First-principles data

(-111) face of monoclinic-phase HfO₂ hydroxylated to 2.3 terminal and 2.3 bridging OH nm⁻² with 2.3 coadsorbed H₂O nm⁻², C atom (bonded to 3 F and C; one of 2 alike) of intact adsorbed hexafluoroacetylacetone (enol), surface coverage 0.76 nm⁻² by PBEsol ΔSCF on r2SCAN+rVV10 geometries (remark: not checked against measurements; at best metastable, as a reacted form is lower; a bond of the surface opens) => core-level C 1s binding-energy shift relative to C bonded to 3 F and C in gaseous Hhfac, a mean over 2 such atoms -2.14 eV
adsorbate-free Ru(0001), C atom (bonded to H, 2 C and Hf, and to Ru of the surface) of intact adsorbed Hf(MeCp)2Me(OMe), surface coverage 0.63 nm⁻² by RPBE ΔSCF on r2SCAN+rVV10 geometries (remark: not checked against measurements; partly dissociated, with a bond stretched by over 18%; at best metastable, as a reacted form is lower) => core-level C 1s binding-energy shift (relative to C bonded to H, 2 C and Hf in gaseous Hf(MeCp)2Me(OMe), a mean over 4 such atoms, after adding the adsorbate-free surface's work function) -0.30 eV
amorphous SiO2 with 4.1 OH per nm², C atom (in C2H5OSi; bonded to 3 H and C) of the adsorbed product of the step O-H* + (O)2Si(OEt)2* → (O)3Si(OEt)* + EtOH (earlier: Si(OEt)4 binds at O-H and loses OEt as EtOH, then the grafted group loses OEt as EtOH to another O-H), coverage 0.69 per nm² by r2SCAN ΔSCF on r2SCAN+rVV10 geometries (remark: not checked against measurements; one small patch, and a learned potential made the glass; the surface is metastable, as it has a lower form; the product may have lower forms) => C 1s binding energy shift vs. C bonded to 3 H and C in gas-phase TEOS -0.10 eV, initial-state part of the C 1s shift (relative to C bonded to 3 H and C in gaseous Si(OEt)4) 0.26 eV, final-state (screening) part of the C 1s shift (relative to C bonded to 3 H and C in gaseous Si(OEt)4) -0.36 eV
hydroxylated (-111) surface of monoclinic ZrO₂ with 4.5 bridging OH groups per nm², C atom (bonded to H, O and C, and to O of the surface) of intact adsorbed benzaldehyde, surface coverage 0.75 nm⁻² by HSE06 ΔSCF on r2SCAN+rVV10 geometries (remark: not checked against measurements; a bond of the surface opens) => core-level C 1s binding-energy shift (relative to C bonded to H, O and C in gaseous benzaldehyde) -0.51 eV
adsorbate-free Cu(111), C atom (bonded to 3 H and C; one of 3 alike) of intact adsorbed AsH2(tBu), surface coverage 1.14 nm⁻² by RPBE ΔSCF on r2SCAN+rVV10 geometries (remark: not checked against measurements; the hole is probably overscreened in this small cell) => core-level C 1s binding-energy shift (relative to C bonded to 3 H and C in gaseous AsH2(tBu), after adding the adsorbate-free surface's work function) -0.91 eV
am-Al₂O₃ with a surface OH concentration of 7.2 per nm², C atom (bonded to O and 3 C; one of 4 alike) of intact adsorbed Hf(OtBu)4, surface coverage 0.45 nm⁻² by HSE06 ΔSCF on r2SCAN+rVV10 geometries (remark: not checked against measurements; one small patch, and a learned potential made the glass; the surface is metastable, as it has a lower form; partly dissociated, with a bond stretched by over 18%; a bond of the surface opens) => core-level C 1s binding-energy shift (relative to C bonded to O and 3 C in gaseous Hf(OtBu)4) -0.41 eV
adsorbate-free Mo(110), C atom (bonded to H, 2 C and Ru, and to Mo of the surface) of intact adsorbed RuCp2, surface coverage 0.89 nm⁻² by RPBE ΔSCF on r2SCAN+rVV10 geometries (remark: not checked against measurements; partly dissociated, with a bond stretched by over 18%) => vacuum-referenced C 1s binding-energy shift (work function of the adsorbate-free surface added) vs. C bonded to H, 2 C and Ru in gas-phase bis(cyclopentadienyl)ruthenium -1.17 eV
clean (101) face of TiO₂ in the anatase structure, C atom (bonded to H, N and 2 C; one of 2 alike) of intact adsorbed SiH3(NiPr2), surface coverage 0.86 nm⁻² by HSE06 ΔSCF on r2SCAN+rVV10 geometries (remark: not checked against measurements) => core-level C 1s binding-energy shift (relative to C bonded to H, N and 2 C in gaseous SiH3(NiPr2)) -0.25 eV